First-principles data

DFT (r2SCAN) run on PdCo2Ge2 (P4/mbm), (100) surface, 13.6 Å film (remark: doubtful) finished: work function = 4.82 eV
DFT (r2SCAN) run on Al6 Co2 Ni3 Pt1, (100)-oriented film, about 12 Å thick ({102} on the underlying tetragonal axes), with Ru for the outermost Co (remark: doubtful) finished: work function = 4.86 eV
DFT (r2SCAN) run on Au2 In1 Sb1 (R3̄m), (112̄0) surface, 4.2 Å film finished: work function = 4.18 eV
DFT (r2SCAN) run on Au1 Hf1 N1 (Pmmn), (010) surface, 10.1 Å film finished: work function = 3.99 eV
hybrid DFT (HSE06) run on Cu1 Mo1 Ti1 (P4/nmm), (100) surface, 4.7 Å film finished: work function = 3.76 eV
WC run on Al4 Co3 Mn1 (P4/mmm), (110) surface, 6.0 Å film finished: work function = 4.69 eV
vdW-DF3-opt2 run on Ta3MoSi2 (Fmm2), (110) surface, 8.7 Å film finished: work function = 4.28 eV
optPBE-vdW run on Au3 Mn1 (P6₃/mmc), (0001) surface, 9.4 Å film (remark: not the ground state) finished: work function = 4.96 eV
rVV10 run on SiTe (silicon monotelluride) (R3̄m), 2D sheet, 2 layers (remark: doubtful) finished: work function = 4.01 eV
SG4 run on Ir2Rh (P4/mmm), (101) surface, 10.5 Å film finished: work function = 4.80 eV
r²SCAN+SOC run on Ag1 La1 Pd1 Sn2 (P4/nmm), (100) surface, 6.8 Å film finished: work function = 3.88 eV
hybrid DFT (HSE06) run on Bi2 Hg1 (P3̄m1), (101̄0) surface, 7.8 Å film finished: work function = 4.22 eV
hybrid DFT (HSE06) run on C2 N1 Ti6 (P4₂/mnm), (001) surface, 9.2 Å film finished: work function = 3.17 eV
DFT (r2SCAN) run on Mo1 V3, (100)-oriented film, about 9 Å thick ({100} on the underlying cubic axes), with Cr for the outermost V (remark: doubtful) finished: work function = 3.64 eV
DFT (PBEsol) run on In2 Zn1 Zr3 (P4/mmm), (110) surface, 6.5 Å film finished: work function = 3.83 eV
MS-PBEl run on C1 Nb2 Sb1 (R3̄m), (112̄0) surface, 9.8 Å film finished: work function = 3.84 eV